Calculated properties

| Formula | Case | Method | Remark | Quadrupole coupling C_Q of ¹⁷O [MHz] |
|---|---|---|---|---|
| amorphous InGaZnO4 of low density (5.53 g/cm³) | O atom (bonded to 1 In, 1 Ga and 1 Zn; 3.98 Å from the defect) at interstitial H (charge +1; as a hydroxyl; nearest metals In at 2.7 Å, In at 2.7 Å, Ga at 2.9 Å, In at 3.6 Å and Ga at 4.0 Å) | LAK on r2SCAN geometries | such values missed their lab check; a learned potential made the glass | 3.45 |